First-principles data

r2SCAN+rVV10 run on amorphous SiO₂ surface with 4.1 OH groups per nm², band of the O-H stretch of OH bonded to Si (one mode per cell) at the reacting site after the step (O)2Hf(NEtMe)2* + H2O → (O)2Hf(NEtMe)(OH)* + HNEtMe (earlier: Hf(NEtMe)4 binds at O-H and loses NEtMe as HNEtMe, then the grafted group loses NEtMe as HNEtMe to another O-H), 1.5 nm² cell (remark: such values missed their lab check in r2SCAN+rVV10; one small patch, and a learned potential made the glass; the product may have lower forms) finished: harmonic wavenumber = 3809 cm-1, anharmonic wavenumber (Morse estimate) = 3626 cm-1, harmonic wavenumber with D in place of H = 2772 cm-1